DFT results

Q: What does DFT (PBEsol) give for Rh₅Pt₂ [I4/mmm, No. 139]?
A: The volume is 13.9 Å³ per atom.